| formula | symmetry | method | orientationally averaged effective hole mass (harmonic average) [m_e] | isotropic shear modulus μ (Hill approximation) [GPa] | Young's modulus (Voigt–Reuss–Hill average) [GPa] | elastic tensor component C11 [GPa] | elastic tensor component C12 [GPa] |
|---|---|---|---|---|---|---|---|
| In1 Li5 N2 Te1 | P4/mmm, no. 123 | DFT (LDA) | 0.644 | 26.57 | 67.94 | 77.99 | 32.51 |